Simulation summary

compound, space group, case, method, remark, ¹⁷O hyperfine coupling (Axx + Ayy + Azz)/3 [MHz], anisotropic ¹⁷O hyperfine coupling constant b (A∥ = a + 2b) [MHz], quadrupolar coupling constant χ of oxygen-17 [MHz], ∫(ρ↑ − ρ↓) dV over the atom's Voronoi cell [electrons]
α-alumina, R-3c, "La–Zr complex (La_Al–Zr_Al), charge -1, spin 1, about C1 symmetry, nucleus: O with 2 Al at 1.72 to 1.80 Å, 1 Zr at 2.13 Å and 1 La at 2.16 Å, 2.13 Å from the atom with the most spin", PBEsol on HSE06 geometries, -, 2.71, 1.03, 3.08, 0.079
monoclinic hafnium oxide, -, "Be replacing Hf (Be_Hf), charge -1, spin 1/2, about C1 symmetry, nucleus: O with 3 Hf at 2.05 to 2.10 Å, 2.83 Å from the atom with the most spin", DD-PBE0 on HSE06 geometries, this charge is never the stable one, -3.94, -2.47, 0.87, 0.011
rutile SnO2, P42/mnm, "Cu on Sn's site, charge 0, spin 3/2, about C2v symmetry, nucleus: O with 1 Cu at 2.08 Å and 2 Sn at 2.22 Å, 2.08 Å from the atom with the most spin", PBEsol on HSE06 geometries, the ground state is unsure, -23.0, -16.6, -0.99, 0.565
β-gallium oxide, -, "C replacing O (C_O), charge -1, spin 1/2, on the O site with 3 Ga at a mean 1.87 Å, about Cs symmetry, nucleus: O with 3 Ga at 1.84 to 1.96 Å, 2.99 Å from the atom with the most spin", DD-PBE0 on HSE06 geometries, -, -14.1, -4.26, 6.70, 0.031